r2SCAN+rVV10 gives Hg2TeSe (Cmmm) a crystal density of 7.54 g/cm^3, an energy above the convex hull of competing phases of 67 meV atom⁻¹, an E_coh of 1.81 eV atom⁻¹ and a density of states at the Fermi level of 0.01 per eV per atom.

r2SCAN+U+rVV10 predicts that Ta5F19 (P3) (non-spin-polarized) has a computed band gap of 1.36 eV.

r2SCAN+U predicts that PdV4O9 (P4/n) has a crystal density of 4.59 g/cm^3 and an energy above the convex hull of competing phases of 163 meV atom⁻¹.

DFT-r2SCAN predicts that MgZrO3 (R-3) has an E_f of -3.36 eV atom⁻¹.